Relaxed structures from a DFT study of Hf on Si's site at the perfect screw dislocation in Si (Fd-3m)

They can include metastable forms and reference structures, such as a clean host or a free molecule. Learned potentials proposed many of the starting structures, and made any amorphous part.

The defect in the dipole's cell (HfSi575), relaxed in r2SCAN:
576
Lattice="20.3435 -18.8596 1.9249 19.8426 18.8596 -1.9245 0 0 15.3992" pbc="T T T"
Si 28.891 9.81 -0.954
Si 13.279 8.981 -0.718
Si 26.659 9.064 -0.737
Si 13.277 6.621 -0.641
Si 15.502 9.776 -0.562
Si 24.411 13.012 -0.575
Si 17.765 5.875 -0.463
Si 24.443 5.919 -0.528
Si 19.974 9.039 -0.495
Si 22.195 9.845 -0.534
Si 15.499 12.134 -0.535
Si 22.188 12.204 -0.484
Si 17.719 12.936 -0.451
Si 19.983 6.683 -0.449
Si 17.793 3.521 -0.32
Si 17.698 15.291 -0.322
Si 19.909 16.105 -0.294
Si 13.573 -0.454 0.049
Si 15.739 0.361 -0.029
Si 22.285 0.412 -0.043
Si 32.493 0.361 -0.02
Si 39.04 0.384 0.003
Si 19.837 18.457 -0.047
Si 26.677 -0.365 0.059
Si 5.591 0.441 0.081
Si 24.652 -3.509 0.397
Si 13.506 -2.813 0.36
Si 5.483 2.785 0.358
Si 34.534 3.487 0.402
Si 26.87 -2.688 0.536
Si 28.765 0.561 0.469
Si 32.319 2.684 0.543
Si 11.32 -3.704 0.645
Si 7.716 3.508 0.606
Si 11.307 -6.023 0.72
Si 7.71 5.882 0.699
Si 29.152 -6.656 0.824
Si 30.012 6.672 0.855
Si 30.021 9.03 0.926
Si 9.055 -6.689 1.045
Si 9.925 6.653 1.041
Si 9.926 9.017 0.956
Si 31.37 -5.887 1.151
Si 31.382 -3.513 1.234
Si 27.757 6.019 1.181
Si 12.163 9.76 1.17
Si 25.546 9.851 1.235
Si 12.206 2.677 1.347
Si 27.739 3.704 1.263
Si 14.411 5.842 1.33
Si 25.545 12.215 1.298
Si 6.762 -2.665 1.38
Si 16.633 6.644 1.435
Si 23.325 6.706 1.406
Si 16.626 9.002 1.381
Si 23.319 9.064 1.373
Si 18.847 9.806 1.429
Si 14.385 12.91 1.384
Si 4.543 -3.485 1.501
Si 33.607 -2.788 1.523
Si 25.564 2.798 1.549
Si 14.428 3.484 1.486
Si 21.105 5.904 1.484
Si 18.837 12.162 1.469
Si 21.055 12.968 1.463
Si 10.288 -0.55 1.606
Si 18.916 2.734 1.64
Si 21.127 3.548 1.62
Si 21.026 15.323 1.604
Si 23.333 -0.38 1.939
Si 33.547 -0.447 1.882
Si 2.186 0.415 1.906
Si 12.409 0.353 1.884
Si 18.986 0.384 1.911
Si 25.495 0.44 1.88
Si 35.747 0.365 1.939
Si 16.782 -0.432 1.958
Si 6.67 -0.34 2.03
Si 19.149 -16.124 2.18
Si 21.362 -15.309 2.202
Si 21.283 -3.541 2.209
Si 16.835 -2.786 2.186
Si 21.344 -12.953 2.332
Si 19.09 -6.701 2.338
Si 21.308 -5.895 2.347
Si 14.622 -3.591 2.29
Si 23.494 -2.723 2.256
Si 35.664 2.71 2.274
Si 4.356 3.571 2.284
Si 16.885 -12.215 2.376
Si 23.563 -12.151 2.406
Si 16.877 -9.859 2.425
Si 23.565 -9.792 2.437
Si 19.098 -9.056 2.381
Si 14.633 -5.946 2.42
Si 14.663 -13.015 2.471
Si 25.792 -6.629 2.509
Si 10.157 -2.774 2.513
Si 12.414 -9.092 2.625
Si 25.785 -8.985 2.572
Si 12.418 -6.743 2.632
Si 28.044 -3.488 2.569
Si 31.157 3.502 2.578
Si 28.027 -5.858 2.688
Si 8.811 2.865 2.654
Si 31.152 5.862 2.709
Si 8.707 0.559 2.932
Si 28.757 0.609 2.921
Si 28.893 9.834 2.905
Si 7.936 -5.867 3.036
Si 11.058 5.846 3.035
Si 32.514 -6.748 3.076
Si 28.902 2.916 3.113
Si 13.286 8.977 3.137
Si 26.658 9.092 3.146
Si 7.947 -3.498 3.155
Si 30.257 -2.752 3.161
Si 11.06 3.48 3.179
Si 13.287 6.621 3.215
Si 26.652 6.742 3.158
Si 24.436 5.939 3.334
Si 15.506 9.776 3.291
Si 22.193 9.837 3.313
Si 15.502 12.133 3.321
Si 24.408 12.999 3.264
Si 34.723 -3.595 3.439
Si 17.758 5.868 3.386
Si 19.979 6.676 3.399
Si 19.971 9.033 3.354
Si 22.186 12.195 3.362
Si 17.719 12.938 3.404
Si 36.933 -2.785 3.549
Si 3.392 -2.718 3.483
Si 15.567 2.7 3.474
Si 17.785 3.512 3.529
Si 24.447 3.584 3.465
Si 17.697 15.295 3.538
Si 22.24 2.77 3.57
Si 19.906 16.107 3.565
Si 3.228 -0.379 3.825
Si 36.898 -0.434 3.809
Si 26.741 -0.329 3.77
Si 15.615 0.358 3.837
Si 22.282 0.421 3.846
Si 13.388 -0.458 3.934
Si 20.098 -0.402 3.867
Si 5.397 0.433 3.902
Si 32.516 0.368 3.887
Si 39.094 0.383 3.85
Si 19.82 18.455 3.853
Si 22.488 -16.095 4.101
Si 18.036 -15.342 4.145
Si 17.955 -3.57 4.127
Si 20.165 -2.754 4.104
Si 30.396 -0.544 4.113
Si 24.638 -3.489 4.24
Si 13.496 -2.803 4.21
Si 5.466 2.791 4.211
Si 18.009 -12.986 4.28
Si 24.684 -12.935 4.333
Si 20.228 -12.18 4.268
Si 20.221 -9.823 4.308
Si 22.443 -9.019 4.348
Si 15.757 -6.725 4.334
Si 22.438 -6.661 4.296
Si 17.975 -5.924 4.257
Si 34.528 3.492 4.26
Si 13.542 -12.236 4.442
Si 15.759 -9.082 4.367
Si 24.66 -5.852 4.389
Si 26.855 -2.666 4.351
Si 32.307 2.692 4.403
Si 26.908 -12.155 4.502
Si 13.541 -9.884 4.505
Si 26.91 -9.8 4.512
Si 11.263 -3.525 4.46
Si 7.653 3.679 4.493
Si 11.269 -5.899 4.557
Si 7.666 5.998 4.564
Si 29.148 -6.691 4.672
Si 30.02 6.666 4.698
Si 29.139 -9.049 4.752
Si 9.928 9.017 4.807
Si 30.022 9.026 4.771
Si 9.052 -6.664 4.905
Si 9.919 6.66 4.887
Si 31.401 -6.026 4.98
Si 31.423 -3.705 5.015
Si 27.791 5.932 5.038
Si 12.168 9.741 5.034
Si 27.79 3.575 5.121
Si 25.529 9.881 5.093
Si 6.772 -2.697 5.2
Si 12.215 2.648 5.226
Si 14.409 5.834 5.19
Si 16.627 8.997 5.233
Si 23.312 9.07 5.228
Si 25.53 12.233 5.157
Si 14.383 12.908 5.24
Si 4.55 -3.503 5.338
Si 14.435 3.471 5.346
Si 21.099 5.908 5.337
Si 16.633 6.639 5.288
Si 23.315 6.713 5.264
Si 18.85 9.804 5.279
Si 18.843 12.161 5.319
Si 21.064 12.97 5.313
Si 33.601 -2.812 5.363
Si 25.576 2.8 5.39
Si 8.688 0.53 5.454
Si 18.913 2.737 5.492
Si 21.123 3.552 5.475
Si 21.039 15.327 5.452
Si 33.66 -0.458 5.724
Si 6.567 -0.373 5.734
Si 25.653 0.453 5.691
Si 16.794 -0.432 5.769
Si 23.444 -0.369 5.779
Si 2.186 0.411 5.818
Si 18.989 0.386 5.751
Si 35.825 0.356 5.784
Si 12.304 0.323 5.879
Si 19.165 -16.126 6.032
Si 16.834 -2.783 6.031
Si 21.375 -15.316 6.051
Si 14.622 -3.592 6.138
Si 21.29 -3.531 6.063
Si 23.503 -2.715 6.109
Si 35.674 2.698 6.117
Si 4.351 3.567 6.143
Si 21.352 -12.961 6.182
Si 16.886 -12.211 6.229
Si 19.1 -9.051 6.234
Si 19.094 -6.695 6.192
Si 21.312 -5.888 6.198
Si 14.664 -13.011 6.33
Si 23.57 -12.159 6.257
Si 16.879 -9.854 6.278
Si 23.563 -9.804 6.286
Si 25.783 -6.662 6.348
Si 14.636 -5.946 6.263
Si 12.411 -9.084 6.449
Si 25.789 -9.024 6.414
Si 12.412 -6.728 6.435
Si 28.004 -3.518 6.377
Si 8.82 2.754 6.361
Si 31.139 3.493 6.44
Si 28.007 -5.882 6.525
Si 10.166 -2.882 6.507
Si 30.384 -0.595 6.598
Si 31.142 5.86 6.56
Si 30.257 -2.906 6.845
Si 10.268 -0.577 6.782
Si 28.893 9.82 6.752
Si 32.523 -6.778 6.943
Si 7.919 -5.86 6.897
Si 11.041 5.845 6.88
Si 7.917 -3.496 7.035
Si 28.913 2.816 7.028
Si 11.029 3.477 7.003
Si 26.65 6.745 6.97
Si 13.281 8.973 7.002
Si 26.655 9.089 6.975
Si 13.277 6.615 7.071
Si 15.504 9.772 7.141
Si 24.412 13.011 7.13
Si 17.765 5.876 7.24
Si 24.441 5.934 7.179
Si 19.974 9.04 7.208
Si 22.195 9.846 7.169
Si 15.502 12.129 7.171
Si 22.189 12.204 7.218
Si 34.716 -3.594 7.289
Si 3.414 -2.721 7.327
Si 15.583 2.706 7.334
Si 24.46 3.579 7.313
Si 19.983 6.683 7.254
Si 17.72 12.934 7.252
Si 36.92 -2.784 7.406
Si 22.251 2.769 7.417
Si 17.794 3.522 7.385
Si 17.698 15.289 7.384
Si 19.909 16.104 7.409
Si 32.381 0.291 7.602
Si 3.368 -0.378 7.687
Si 20.114 -0.398 7.713
Si 26.673 -0.371 7.703
Si 36.82 -0.44 7.721
Si 15.739 0.364 7.677
Si 22.331 0.419 7.684
Si 39.023 0.377 7.73
Si 19.836 18.455 7.664
Si 13.573 -0.452 7.751
Si 5.593 0.439 7.784
Si 28.785 0.578 7.806
Si 22.48 -16.096 7.968
Si 18.039 -15.343 7.991
Si 17.954 -3.562 7.978
Si 20.169 -2.751 7.957
Si 18.011 -12.988 8.128
Si 20.229 -12.183 8.115
Si 22.436 -6.666 8.145
Si 17.972 -5.919 8.108
Si 24.644 -3.508 8.084
Si 13.508 -2.811 8.062
Si 5.483 2.784 8.06
Si 34.518 3.459 8.097
Si 24.683 -12.937 8.195
Si 20.222 -9.827 8.156
Si 15.756 -9.08 8.219
Si 22.442 -9.024 8.196
Si 15.751 -6.723 8.186
Si 24.658 -5.867 8.231
Si 26.862 -2.701 8.206
Si 32.302 2.63 8.218
Si 13.53 -12.225 8.293
Si 11.322 -3.7 8.346
Si 7.716 3.507 8.308
Si 26.899 -12.14 8.401
Si 13.528 -9.862 8.353
Si 26.902 -9.792 8.389
Si 11.309 -6.019 8.422
Si 7.709 5.882 8.401
Si 29.134 -6.692 8.515
Si 29.137 -9.051 8.604
Si 30.023 6.672 8.554
Si 30.026 9.03 8.626
Si 9.057 -6.682 8.748
Si 9.924 6.652 8.744
Si 9.924 9.016 8.66
Si 31.377 -6.004 8.812
Si 31.432 -3.674 8.782
Si 27.771 3.696 8.936
Si 27.772 6.014 8.872
Si 12.155 9.774 8.887
Si 25.547 9.853 8.949
Si 12.204 2.678 9.049
Si 14.409 5.846 9.041
Si 25.545 12.217 9.007
Si 6.764 -2.665 9.081
Si 16.632 6.646 9.138
Si 23.325 6.709 9.114
Si 16.625 9.003 9.085
Si 23.319 9.066 9.078
Si 18.846 9.807 9.131
Si 14.379 12.915 9.083
Si 4.544 -3.486 9.203
Si 33.585 -2.802 9.21
Si 25.596 2.811 9.241
Si 14.426 3.487 9.191
Si 21.106 5.904 9.187
Si 18.837 12.162 9.172
Si 21.056 12.968 9.165
Si 10.287 -0.549 9.305
Si 18.921 2.735 9.344
Si 21.133 3.548 9.325
Si 21.027 15.322 9.305
Si 33.315 -0.481 9.636
Si 2.186 0.415 9.611
Si 12.406 0.354 9.584
Si 18.996 0.385 9.617
Si 25.634 0.461 9.597
Si 16.788 -0.432 9.66
Si 23.437 -0.364 9.668
Si 6.675 -0.34 9.73
Si 35.588 0.324 9.652
Si 19.14 -16.131 9.893
Si 21.354 -15.315 9.908
Si 21.3 -3.533 9.914
Si 16.837 -2.785 9.889
Si 21.338 -12.96 10.036
Si 19.095 -6.7 10.039
Si 21.315 -5.891 10.048
Si 14.624 -3.589 9.992
Si 23.52 -2.717 9.96
Si 35.616 2.673 9.985
Si 4.357 3.574 9.986
Si 16.877 -12.226 10.077
Si 23.557 -12.158 10.108
Si 16.875 -9.865 10.126
Si 23.558 -9.801 10.138
Si 19.098 -9.058 10.082
Si 14.635 -5.944 10.122
Si 14.654 -13.034 10.168
Si 25.777 -6.646 10.2
Si 28.044 -3.528 10.214
Si 10.156 -2.773 10.214
Si 29.076 0.556 10.22
Si 12.417 -9.09 10.327
Si 25.777 -8.998 10.27
Si 12.42 -6.742 10.333
Si 31.175 3.468 10.269
Si 28.007 -5.888 10.379
Si 8.812 2.867 10.354
Si 31.155 5.836 10.403
Si 30.305 -2.799 10.554
Si 8.71 0.561 10.633
Si 28.896 9.825 10.606
Si 7.936 -5.866 10.74
Si 11.058 5.85 10.738
Si 32.501 -6.729 10.796
Si 28.932 2.83 10.752
Si 7.948 -3.497 10.857
Si 11.06 3.484 10.881
Si 13.282 6.637 10.924
Si 26.67 6.706 10.865
Si 13.277 9 10.852
Si 26.666 9.067 10.85
Si 24.445 5.929 11.035
Si 15.503 9.783 10.992
Si 22.192 9.838 11.016
Si 15.496 12.139 11.021
Si 24.408 13.001 10.968
Si 34.71 -3.59 11.134
Si 17.758 5.869 11.086
Si 19.978 6.677 11.1
Si 19.971 9.034 11.054
Si 22.187 12.196 11.064
Si 17.715 12.942 11.103
Si 36.92 -2.783 11.247
Si 3.393 -2.717 11.184
Si 15.567 2.698 11.174
Si 17.783 3.512 11.228
Si 24.467 3.573 11.165
Si 17.691 15.298 11.234
Si 22.255 2.766 11.271
Si 19.902 16.109 11.262
Si 3.236 -0.377 11.524
Si 36.84 -0.431 11.492
Si 26.896 -0.328 11.524
Si 15.61 0.355 11.532
Si 22.317 0.416 11.548
Si 39.055 0.381 11.54
Si 19.82 18.458 11.529
Si 13.384 -0.46 11.632
Si 20.121 -0.404 11.564
Si 5.403 0.436 11.6
Si 32.034 0.179 11.673
Si 22.489 -16.095 11.804
Si 17.998 -15.365 11.849
Si 17.959 -3.572 11.827
Si 20.172 -2.756 11.806
Si 24.65 -3.499 11.947
Si 13.493 -2.805 11.91
Si 5.471 2.795 11.91
Si 17.991 -13.005 11.983
Si 24.686 -12.931 12.034
Si 20.214 -12.191 11.97
Si 20.216 -9.831 12.009
Si 22.44 -9.023 12.049
Si 15.757 -6.731 12.034
Si 22.439 -6.663 11.998
Si 17.976 -5.927 11.957
Si 26.887 -2.679 12.029
Si 34.447 3.427 11.964
Si 13.538 -12.25 12.14
Si 15.757 -9.088 12.067
Si 24.667 -5.861 12.091
Si 32.217 2.564 12.123
Si 26.91 -12.148 12.203
Si 13.539 -9.895 12.205
Si 26.911 -9.791 12.213
Si 11.261 -3.527 12.16
Hf 29.552 -1.018 12.198
Si 7.657 3.686 12.193
Si 11.268 -5.902 12.257
Si 7.67 6.006 12.265
Si 29.14 -6.674 12.365
Si 30.022 6.635 12.396
Si 29.142 -9.036 12.453
Si 9.93 9.034 12.508
Si 30.019 9.003 12.469
Si 9.052 -6.67 12.605
Si 9.922 6.673 12.587
Si 31.361 -5.918 12.669
Si 31.382 -3.557 12.67
Si 27.813 5.843 12.731
Si 12.151 9.809 12.735
Si 27.833 3.45 12.833
Si 25.533 9.871 12.789
Si 6.772 -2.695 12.901
Si 12.215 2.648 12.925
Si 14.409 5.832 12.886
Si 16.626 9 12.931
Si 23.315 9.065 12.926
Si 25.532 12.226 12.855
Si 14.376 12.926 12.936
Si 4.55 -3.502 13.04
Si 14.434 3.469 13.043
Si 21.1 5.906 13.034
Si 16.632 6.641 12.987
Si 23.318 6.707 12.961
Si 18.849 9.806 12.978
Si 18.841 12.164 13.016
Si 21.062 12.973 13.011
Si 33.596 -2.774 13.055
Si 25.59 2.765 13.089
Si 21.038 15.329 13.148
Si 8.69 0.532 13.154
Si 18.912 2.735 13.186
Si 21.123 3.551 13.168
Si 6.57 -0.372 13.434
Si 33.559 -0.417 13.369
Si 18.979 0.383 13.433
Si 25.689 0.421 13.411
Si 16.787 -0.437 13.458
Si 23.463 -0.38 13.489
Si 2.186 0.415 13.506
Si 35.757 0.359 13.459
Si 12.302 0.323 13.577
Si 19.154 -16.128 13.729
Si 21.368 -15.316 13.749
Si 16.83 -2.788 13.726
Si 14.618 -3.597 13.835
Si 21.296 -3.539 13.762
Si 23.515 -2.723 13.818
Si 35.657 2.699 13.809
Si 4.354 3.573 13.84
Si 21.351 -12.959 13.881
Si 16.856 -12.239 13.93
Si 19.09 -9.064 13.934
Si 19.089 -6.705 13.892
Si 21.311 -5.895 13.9
Si 14.629 -13.06 14.031
Si 23.572 -12.153 13.956
Si 16.866 -9.875 13.978
Si 23.57 -9.794 13.987
Si 14.632 -5.952 13.961
Si 12.406 -9.096 14.148
Si 25.8 -9.007 14.117
Si 12.408 -6.737 14.134
Si 25.799 -6.639 14.056
Si 28.046 -3.461 14.103
Si 8.822 2.755 14.06
Si 28.031 -5.846 14.224
Si 10.165 -2.883 14.206
Si 31.106 3.46 14.154
Si 31.127 5.833 14.27
Si 10.268 -0.577 14.482
Si 32.489 -6.683 14.649
Si 7.918 -5.863 14.596
Si 30.292 -2.766 14.598
Si 30.434 -0.402 14.634
Si 11.042 5.848 14.577
Si 7.917 -3.497 14.734
Si 11.03 3.479 14.701
Si 26.659 6.711 14.652
Si 28.908 2.74 14.825
Si 34.702 -3.581 14.98
Si 3.412 -2.718 15.025
Si 15.584 2.701 15.029
Si 24.457 3.562 15.006
Si 36.914 -2.779 15.102
Si 22.242 2.764 15.109
Si 3.364 -0.375 15.38
Si 20.081 -0.406 15.394
Si 36.843 -0.43 15.366
Si 20.16 -2.757 15.65
Si 22.484 -16.092 15.662
Si 18.026 -15.344 15.685
Si 17.947 -3.568 15.672
Si 18.006 -12.99 15.825
Si 20.225 -12.183 15.812
Si 22.438 -6.667 15.846
Si 17.965 -5.925 15.806
Si 24.689 -12.93 15.893
Si 20.221 -9.828 15.855
Si 15.748 -9.089 15.917
Si 22.443 -9.023 15.896
Si 15.745 -6.73 15.883
Si 24.661 -5.865 15.939
Si 13.515 -12.243 15.994
Si 26.905 -12.128 16.1
Si 13.52 -9.876 16.052
Si 26.911 -9.776 16.091
Si 29.146 -9.025 16.304
